Simulation summary

ZnMgSr(112̄0) surface (space group P6̄m2), 12.0 Å slab
functional: r2SCAN-L
remark: doubtful: it includes the strain energy of another functional's geometry
surface energy: 0.64 J/m2